According to BEEF-vdW, Bi3Pu4Sb in Pm-3m, cubic has a calculated electronic band gap of 0.00 eV.
At the DFT-LDA level, ordered HgS0.5Se0.5 in I-42d, tetragonal shows a calculated electronic band gap of 0.00 eV.
At the HSE06 hybrid DFT level, a (001) film of Zn3In (about 8 Å thick, with Cd for the outermost In) shows a calculated electronic band gap of 0.00 eV.
According to B3PW91, Sr4N2FBr in C2/m, monoclinic has a calculated electronic band gap of 3.06 eV.
According to r2SCAN meta-GGA, V2WFe4Ga in Pmmm (remark: doubtful) has a calculated electronic band gap of 0.00 eV.
According to DFT (PBEsol), the MoYN3(010) surface in Ama2, orthorhombic (14.4 Å thin film) has a calculated electronic band gap of 1.09 eV.
At the HSE06 hybrid DFT level, a (110)-oriented film of Zn4ScLa5 (film thickness ~8 Å) shows a calculated electronic band gap of 0.00 eV.
According to r2SCAN meta-GGA, the La2SbSe(11-20) surface in R-3m, rhombohedral (4.4 Å thin film) has a calculated electronic band gap of 0.00 eV.